Task: estimate the DFT (LDA) result for BaPb3Se4 (Cmmm, No. 65) (remark: doubtful).
Answer: hole effective mass (harmonic mean over directions) 0.120 mₑ

Task: estimate the DFT-r2SCAN result for LiNbTeO6 (R3, No. 146).
Answer: hole effective mass (harmonic mean over directions) 2.808 mₑ

Task: estimate the TPSS result for Rb2MgC2O6 (R-3m, No. 166) (remark: doubtful).
Answer: hole effective mass (harmonic mean over directions) 1.908 mₑ

Task: estimate the DFT-r2SCAN result for CsRbK2Se2 (P4mm).
Answer: hole effective mass (harmonic mean over directions) 1.676 mₑ

Q: What does OFR2 give for BaLiN (I4mm, No. 107)?
A: The hole effective mass (harmonic mean over directions) is 0.754 mₑ.

Task: estimate the DFT-r2SCAN result for Ba6S5Te (C2/m).
Answer: hole effective mass (harmonic mean over directions) 0.638 mₑ

Q: What does DFT-PBEsol give for Ba2SrPbSe4 (P2/m, No. 10) (remark: doubtful)?
A: The hole effective mass (harmonic mean over directions) is 0.573 mₑ.

Q: What does HLE17 give for CaSnTe2 (R-3m, No. 166)?
A: The hole effective mass (harmonic mean over directions) is 0.292 mₑ.

Q: What does TASK give for CaOsRuO6 (P312, No. 149) (remark: doubtful)?
A: The hole effective mass (harmonic mean over directions) is 1.027 mₑ and the maximum atom-resolved spin moment is 1.993 μ_B.

Task: estimate the LAK result for GaB2P3 (P3m1, No. 156).
Answer: hole effective mass (harmonic mean over directions) 0.297 mₑ

Q: What does BEEF-vdW give for Co4S3OCl4 (P3m1, No. 156) (remark: doubtful)?
A: The hole effective mass (harmonic mean over directions) is 3.806 mₑ.

Q: What does DFT-PBEsol give for KRbMgZn2Se4 (Cm) (remark: doubtful)?
A: The hole effective mass (harmonic mean over directions) is 1.012 mₑ.

Q: What does DFT-PBEsol give for Ba3Hf2ZrO9 (P-3m1, No. 164) (remark: doubtful)?
A: The hole effective mass (harmonic mean over directions) is 1.232 mₑ.

Q: What does r²SCAN+D4+SOC give for GaAl3P2Sb2 (P-4m2)?
A: The hole effective mass (harmonic mean over directions) is 0.228 mₑ.

Task: estimate the DFT-r2SCAN result for Ba4SnGe3O12 (P1, No. 1).
Answer: hole effective mass (harmonic mean over directions) 3.094 mₑ, highest Γ-point phonon frequency of the simulation cell 805.0 cm⁻¹ and enthalpy of mixing ΔH_mix from the P212121 end members BaGeO3 and BaSnO3 15.59 meV atom⁻¹

Q: What does vdW-DF-C09 give for CsNaHgS2 (I-4m2, No. 119)?
A: The hole effective mass (harmonic mean over directions) is 0.428 mₑ, the GH is 17.10 GPa, the E_VRH is 42.70 GPa, the C11 is 60.58 GPa and the C12 is 17.32 GPa.

Task: estimate the DFT-r2SCAN result for CdHg2Zn2Te5 (R3m, No. 160).
Answer: hole effective mass (harmonic mean over directions) 0.110 mₑ

Q: What does EV93 give for GaBP2 (P-4m2, No. 115)?
A: The hole effective mass (harmonic mean over directions) is 0.258 mₑ.

Task: estimate the DFT-r2SCAN result for Cd2Si2P3As (C2, No. 5).
Answer: hole effective mass (harmonic mean over directions) 0.260 mₑ, GH 40.72 GPa, E_VRH 104.4 GPa, Poisson's ratio from the Hill-averaged bulk and shear moduli 0.282 and polycrystalline longitudinal sound velocity 5.611 km/s

Task: estimate the DFT-r2SCAN result for BaSrLuAsO6 (F-43m, No. 216) (remark: doubtful).
Answer: hole effective mass (harmonic mean over directions) 1.631 mₑ

Task: estimate the DFT (LDA) result for Li2LaAlO4 (I-42m, No. 121) (remark: doubtful).
Answer: hole effective mass (harmonic mean over directions) 2.439 mₑ

Q: What does DFT-r2SCAN give for Lu4SiGe3O14 (R-3m, No. 166)?
A: The hole effective mass (harmonic mean over directions) is 1.555 mₑ.

Task: estimate the DFT-PBEsol result for LuSbO4 (P2/c, No. 13) (remark: doubtful).
Answer: hole effective mass (harmonic mean over directions) 2.681 mₑ

Task: estimate the DFT-HSE06 result for Sc2TeS2 (Cc, No. 9).
Answer: hole effective mass (harmonic mean over directions) 0.301 mₑ and enthalpy of mixing ΔH_mix from the C2/c end members Sc2S3 and Sc2Te3 72.5 meV atom⁻¹

Task: estimate the DFT-r2SCAN result for AgAuCuNbTe4 (P222).
Answer: hole effective mass (harmonic mean over directions) 0.434 mₑ

Task: estimate the DFT-PBEsol result for CaMg2WO6 (R3) (remark: doubtful).
Answer: hole effective mass (harmonic mean over directions) 4.256 mₑ

Q: What does DFT-PBEsol give for ScSi2NbO8 (I-4m2)?
A: The hole effective mass (harmonic mean over directions) is 2.459 mₑ, the GH is 106.8 GPa, the E_VRH is 276.6 GPa, the C11 is 405.3 GPa and the C12 is 79.22 GPa.

Task: estimate the DFT-r2SCAN result for SrCaCl2Br2 (P-1, No. 2) (remark: doubtful).
Answer: hole effective mass (harmonic mean over directions) 1.769 mₑ

Task: estimate the r²SCAN+D3(BJ)-ATM result for Fr2PI5 (I4mm, No. 107).
Answer: hole effective mass (harmonic mean over directions) 1.532 mₑ

Task: estimate the DFT-r2SCAN result for InGa2BAsP3 (Cm).
Answer: hole effective mass (harmonic mean over directions) 0.209 mₑ, highest Γ-point phonon frequency of the simulation cell 619.5 cm⁻¹ and enthalpy of mixing ΔH_mix from the Cm end members InGa2BAs4 and InGa2BP4 32.86 meV atom⁻¹

Task: estimate the DFT (LDA) result for Zn2GeSiSb3P (P1, No. 1) (remark: doubtful: the gap is so narrow that the bands may be inverted).
Answer: hole effective mass (harmonic mean over directions) 0.118 mₑ

Task: estimate the DFT-r2SCAN result for LiIrSe2 (P-3m1).
Answer: hole effective mass (harmonic mean over directions) 0.697 mₑ